DFT results

At the r2SCAN+U shifted to the HSE06 gap level, Ba$_2$Mn(HPO$_4$)$_2$(H$_2$PO$_4$)$_2$ in P2$_1$/c, #14 shows an index of refraction for b-polarized light (589 nm) of 1.62, a n(589 nm) at 37° from the a axis of 1.63 and a refractive index at 589 nm at 27° to the c axis of 1.66.
At the r2SCAN+rVV10 shifted to the HSE06 gap level, FrBi$_2$Cl$_7$ in Cmmm, #65 shows an index of refraction along a at a wavelength of 589 nm of 2.15, an index of refraction for b-polarized light (589 nm) of 2.21 and a refractive index for 589 nm light polarised parallel to the c-axis of 2.36.
According to r2SCAN shifted to the HSE06 gap, PbNb(PO$_4$)$_2$ in C2/m, #12 has an index of refraction at 8° to the b-axis for a wavelength of 589 nm of 1.87, a n(589 nm) at 32° from the a axis of 1.88 and a refractive index at 589 nm at 35° to the c axis of 1.94.
At the r2SCAN+rVV10 shifted to the HSE06 gap level, LaHICl in P63mc shows a n$_o$(589 nm) of 2.18 and a refractive index for 589 nm light polarised parallel to the c-axis of 2.10.
At the r2SCAN+rVV10 shifted to the HSE06 gap level, Sr$_2$SnGeTe$_4$ in P2/m, #10 shows a refractive index approximately perpendicular to (001) at a wavelength of 589 nm of 3.79, a n(589 nm) at 5° from the a axis of 4.48 and an index of refraction for b-polarized light (589 nm) of 4.50.
At the r2SCAN shifted to the HSE06 gap level, RbSb$_2$(C$_2$O$_4$)F$_5$ in P2$_1$2$_1$2$_1$, #19 shows an index of refraction along a at a wavelength of 589 nm of 1.62, an index of refraction for b-polarized light (589 nm) of 1.65 and a refractive index for 589 nm light polarised parallel to the c-axis of 1.75.
According to r2SCAN+rVV10 shifted to the HSE06 gap, C$_3$H$_7$MgNO$_7$ in P2$_1$2$_1$2$_1$, #19 has an index of refraction along a at a wavelength of 589 nm of 1.55, an index of refraction for b-polarized light (589 nm) of 1.55 and a refractive index for 589 nm light polarised parallel to the c-axis of 1.49.
According to r2SCAN shifted to the HSE06 gap, Rb2KRuF6 in C2/m has a n(589 nm) at 47° from the a axis of 1.50, an index of refraction for b-polarized light (589 nm) of 1.51 and a refractive index at 589 nm at 12° to the c axis of 1.51.
At the r2SCAN shifted to the HSE06 gap level, Wadsley–Roth Nb$_9$O$_{21}$(PO$_4$) in I$\bar{4}$, #82 shows a n$_o$(589 nm) of 2.23 and a refractive index for 589 nm light polarised parallel to the c-axis of 2.22.
At the r2SCAN+rVV10 shifted to the HSE06 gap level, KPuGe2Br8 in P-1 shows a n(589 nm) at 38° from the a axis of 1.91, a refractive index at 589 nm at 17° to the c axis of 1.97 and an index of refraction at 39° to the b-axis for a wavelength of 589 nm of 2.03.
At the r2SCAN+U shifted to the HSE06 gap level, Li$_4$Ni$_3$SnO$_8$ in C2/m, #12 shows a refractive index at 589 nm at 23° to the c axis of 2.52, an index of refraction for b-polarized light (589 nm) of 2.73 and a n(589 nm) at 13° from the a axis of 2.91.
At the r2SCAN+rVV10 shifted to the HSE06 gap level, C$_{10}$H$_{12}$La$_2$O$_{16}$ in P2$_1$/c, #14 shows a refractive index at 589 nm at 16° to the c axis of 1.59, an index of refraction for b-polarized light (589 nm) of 1.69 and a n(589 nm) at 31° from the a axis of 1.72.